First-principles data

| Crystal | Space group | System | Functional | Electron-phonon coupling λ in r2SCAN, with any correction for spin-orbit coupling |
|---|---|---|---|---|
| Ti2VC3 | P63/mmc | spin-orbit: if heavy | linear response in r2SCAN | 1.22 |
| Y2Zr6N7 | Fm-3m | spin-orbit: if heavy | linear response in r2SCAN | 0.55 |
| TcRu5B12 | P-62m | spin-orbit: if heavy | linear response in r2SCAN | 0.30 |
| Rb3Ag | C2/m | spin-orbit: if heavy | linear response in r2SCAN | 0.18 |
| NbSi2P4 | R3m | spin-orbit: if heavy | linear response in r2SCAN | 1.32 |
| Y2Tc3Rh | P63/mmc | spin-orbit: if heavy | linear response in r2SCAN | 0.50 |
| K3Ag | C2/m | spin-orbit: if heavy | linear response in r2SCAN | 0.19 |
| Sc8O5N | P4/mmm | spin-orbit: if heavy | linear response in r2SCAN | 0.71 |
| K3La2AsS2 | R-3m | spin-orbit: if heavy | linear response in r2SCAN | 0.17 |
| PdAl2 | Fm-3m | spin-orbit: if heavy | linear response in r2SCAN | 0.42 |
| Pd3S | Cmcm | - | linear response in r2SCAN | 0.20 |
| ScAsS | P3m1 | spin-orbit: if heavy | linear response in r2SCAN | 0.44 |
| BaAlGe3 | I4mm | spin-orbit: if heavy | linear response in r2SCAN | 0.58 |
| La5AsS4 | I4/mmm | - | linear response in r2SCAN | 0.35 |
| Sc4O3 | Cmmm | spin-orbit: if heavy | linear response in r2SCAN | 0.70 |
| GaV4N3 | P63/mmc | spin-orbit: if heavy | linear response in r2SCAN | 0.54 |